DFT results

RPBE run on CsCl-type NiAl bicrystal with Si-for-Ni substitution at its Σ5 (310)[001] symmetric tilt boundary, 1.29 at/nm² of solute (remark: not checked against measurements) finished: segregation energy from the same sort of site in bulk NiAl (negative if bound) (most stable site) = -1.38 eV